Computed values

A random distribution of W on the Si sublattice of pentatungsten trisilicide (I4/mcm) (6.2 per 100 lattice sites, or 17% of the Si sites) was studied in GGA-PBEsol, where its ρ_calc equals 15.5 g/cm3 and its volumetric strain with respect to the ideal crystal with an equal number of sites (error bar of at least 0.5 percentage points) equals 2.7 %.

O-deficient t-HfO2 (P42/nmc) with 1.56% of O sites vacant and uncompensated (clamped to the polar phase's (001) plane at -2% biaxial strain, in its own lowest orientation, Hf32O63 cell) was studied in r2SCAN+rVV10, where its mass density ρ equals 10.664 g/cm3 and its effective frequency of the polar phonons equals 155 cm-1.

Within r2SCAN+rVV10, wurtzite ZnO with Mg on 58.3% of the cation sites (stress-free, one quasi-random Mg28Zn20O48 cell) is found to have a mass density ρ of 4.069 g/cm3, an effective polar phonon frequency perpendicular to the c axis of 474 cm-1 and an effective polar phonon frequency along the c axis of 425 cm-1.

Within r2SCAN+rVV10, monoclinic (P21/c) HfO2 with Ba on 6.25% of the cation sites and compensating vacancies on 3.12% of the O sites (clamped to the polar phase's (001) plane at 0% biaxial strain, in its own lowest orientation, one quasi-random Hf30Ba2O62 cell) is found to have a mass density ρ of 9.798 g/cm3 and an effective frequency of the polar phonons of 321 cm-1.

polar orthorhombic (Pca21) ZrO2 with Ge on 3.12% of the cation sites and uncompensated vacancies on 3.12% of the O sites (stress-free, one quasi-random Zr31GeO62 cell) was studied in r2SCAN+rVV10, where its mass density ρ equals 5.944 g/cm3 and its effective frequency of the polar phonons equals 305 cm-1.

tetragonal (P42/nmc) Hf0.5Zr0.5O2 with Mg on 3.12% of the cation sites and W on 3.12% of the cation sites (stress-free, one quasi-random Hf15Zr15MgWO64 cell) was studied in r2SCAN+rVV10, where its mass density ρ equals 8.223 g/cm3.

t-phase ZrO2 (space group P42/nmc) with 3.12 cation% Ca and 6.25 cation% Ta (stress-free, one quasi-random Zr29Ta2CaO64 cell) was studied in r2SCAN+rVV10, where its mass density ρ equals 6.290 g/cm3 and its effective frequency of the polar phonons equals 204 cm-1.

Within r2SCAN+rVV10, t-phase Hf0.5Zr0.5O2 (P42/nmc) with 6.25% Sr (cation-site basis) and 3.12% compensating O vacancies (O-site basis) (clamped to the polar phase's (001) plane at 0% biaxial strain, in its own lowest orientation, one quasi-random Hf15Zr15Sr2O62 cell) (remark: the tetragonal cell is distorted, and is tetragonal only on average) is found to have a mass density ρ of 7.965 g/cm3 and an effective frequency of the polar phonons of 251 cm-1.

Within r2SCAN+rVV10, wurtzite-type ZnO with magnesium substituted on 50% of the cation sites ((0001) film at 0% biaxial strain, one quasi-random Zn24Mg24O48 cell) is found to have a mass density ρ of 4.311 g/cm3, an effective polar phonon frequency perpendicular to the c axis of 463 cm-1 and an effective polar phonon frequency along the c axis of 419 cm-1.

N lattice sites left vacant at random in titanium nitride (Fm-3m) (12.0 per 100 lattice sites, or 24% of the N sites) was studied in GGA-PBEsol, where its ρ_calc equals 5.24 g/cm3 and its volumetric strain with respect to the ideal crystal with an equal number of sites (error bar of at least 0.5 percentage points) equals -0.7 %.

Within r2SCAN+rVV10, Ni-doped polar orthorhombic HfO2 (Pca2₁) with Ni on 3.12% of cation sites and charge-compensating vacancies on 1.56% of O sites (stress-free, one quasi-random Hf31NiO63 cell) is found to have a mass density ρ of 10.339 g/cm3 and an effective frequency of the polar phonons of 311 cm-1.

monoclinic (P21/c) HfO2 with Mo on 6.25% of the cation sites and compensating vacancies on 3.12% of the cation sites (stress-free, one quasi-random Hf29Mo2O64 cell) was studied in r2SCAN+rVV10, where its mass density ρ equals 9.772 g/cm3 and its effective frequency of the polar phonons equals 341 cm-1.

Within GGA-PBEsol, Pd lattice sites left vacant at random in palladium monosilicide (Pnma) (6.2 per 100 lattice sites, or 12% of the Pd sites) (remark: a cell changed shape, which a film might not allow) is found to have a ρ_calc of 7.19 g/cm3 and a volumetric strain with respect to the ideal crystal with an equal number of sites (error bar of at least 0.5 percentage points) of -3.7 %.

polar orthorhombic (Pca21) Hf0.5Zr0.5O2 with Lu on 6.25% of the cation sites and compensating vacancies on 1.56% of the O sites ((111) film at 0% biaxial strain, one quasi-random Hf15Zr15Lu2O63 cell) was studied in r2SCAN+rVV10, where its mass density ρ equals 8.304 g/cm3 and its effective frequency of the polar phonons equals 305 cm-1.

wurtzite-type GaN with boron substituted on 16.7% of the cation sites ((0001) film at -3% biaxial strain, one quasi-random Ga40B8N48 cell) was studied in r2SCAN+rVV10, where its mass density ρ equals 6.245 g/cm3, its effective polar phonon frequency perpendicular to the c axis equals 639 cm-1 and its effective polar phonon frequency along the c axis equals 564 cm-1.

Within r2SCAN+rVV10, t-phase Hf0.5Zr0.5O2 (P42/nmc) with 12.5% Ga (cation-site basis) and 3.12% compensating O vacancies (O-site basis) (clamped to the polar phase's (111) plane at -2% biaxial strain, in its own lowest orientation, one quasi-random Hf14Zr14Ga4O62 cell) (remark: the tetragonal cell is distorted, and is tetragonal only on average) is found to have a mass density ρ of 8.014 g/cm3 and an effective frequency of the polar phonons of 279 cm-1.